{"formula": "Ia-3 silver hexafluoroantimonate (100) deposited on F-43m silicon carbide (100)", "xc": "r2SCAN+rVV10", "work of separation per unit area [J/m²]": 3.77, "minimum interfacial distance [Å]": 1.60, "interface dipole barrier [eV]": -0.601}
{"formula": "I4/mcm Ta5Si3(110) on R-3m RbErO2(10-14)", "xc": "r2SCAN+rVV10", "remark": "this method failed a lab check: work of separation", "work of separation per unit area [J/m²]": 1.52}
{"formula": "I-42d CuBS2(101) deposited on Pnnm iron diselenide (010)", "xc": "r2SCAN+rVV10", "work of separation per unit area [J/m²]": 0.705, "minimum interfacial distance [Å]": 2.26, "interface dipole barrier [eV]": -0.0909}
{"formula": "P-62m Pd2Si(0001) on Fm-3m Cu(111)", "xc": "r2SCAN+rVV10", "work of separation per unit area [J/m²]": 2.91, "minimum interfacial distance [Å]": 2.48, "contact potential difference (CPD) [eV]": -0.427}
{"formula": "Aea2 Si2CN4(100) deposited on F-43m indium arsenide (110)", "xc": "r2SCAN+rVV10", "work of separation per unit area [J/m²]": 0.779, "minimum interfacial distance [Å]": 1.89, "interface dipole barrier [eV]": 0.966}
{"formula": "Im-3m vanadium(111) deposited on P-421m barium triselenide (100)", "xc": "r2SCAN+rVV10", "remark": "this method failed a lab check: work of separation", "work of separation per unit area [J/m²]": 4.29}
{"formula": "I4/mmm Ba2HfS4(001) deposited on Fd-3m silicon(100)", "xc": "r2SCAN+rVV10", "work of separation per unit area [J/m²]": 0.704, "minimum interfacial distance [Å]": 2.19, "interface dipole barrier [eV]": -2.55}
{"formula": "P-3m1 magnesium iodide (0001) deposited on P-3m1 magnesium chloride (0001)", "xc": "r2SCAN+rVV10", "work of separation per unit area [J/m²]": 0.157, "minimum interfacial distance [Å]": 3.77, "interface dipole barrier [eV]": -0.00388}
{"formula": "Pm-3m trinickel silicide (100) deposited on P21/c bismuth oxide (10-1)", "xc": "r2SCAN+rVV10", "remark": "this method failed a lab check: work of separation", "work of separation per unit area [J/m²]": 1.21}
{"formula": "I-42d AgAlTe2(101) on Pm-3m CsHgF3(110)", "xc": "r2SCAN+rVV10", "work of separation per unit area [J/m²]": 1.53, "minimum interfacial distance [Å]": 1.71, "interface dipole barrier [eV]": 0.219}
{"formula": "rock salt-type calcium oxide (001)–lead(001) interface", "xc": "r2SCAN+rVV10", "remark": "this method failed a lab check: a work of adhesion's change between two substrates", "interface separation energy [J/m²]": 0.420, "interfacial work of adhesion (bounded above by 2γ of the metal) [J/m²]": 0.420, "Young's contact angle [°]": 95.7}
{"formula": "R-3m cesium oxide (0001) deposited on R3m potassium bromate (11-20)", "xc": "r2SCAN+rVV10", "work of separation per unit area [J/m²]": 0.157, "minimum interfacial distance [Å]": 3.24, "interface dipole barrier [eV]": -0.939}
{"formula": "P63/mmc strontium(0001) deposited on P-3m1 CaZn2As2(0001), coincidence cell 3", "xc": "r2SCAN+rVV10", "remark": "this method failed a lab check: work of separation", "work of separation per unit area [J/m²]": 1.66}
{"formula": "F-43m zinc telluride (110) deposited on R-3m RbHoSe2(10-14)", "xc": "r2SCAN+rVV10", "work of separation per unit area [J/m²]": 0.393, "minimum interfacial distance [Å]": 2.50, "interface dipole barrier [eV]": 1.05}
{"formula": "Pm-3m TbZn(111) on Pnma Cr3C(010)", "xc": "r2SCAN+rVV10", "work of separation per unit area [J/m²]": 4.03, "minimum interfacial distance [Å]": 2.44, "contact potential difference (CPD) [eV]": -1.01}
{"formula": "Fm-3m Ag(111) on P-3m1 SrMg2As2(0001)", "xc": "r2SCAN+rVV10", "remark": "this method failed a lab check: work of separation", "work of separation per unit area [J/m²]": 1.12}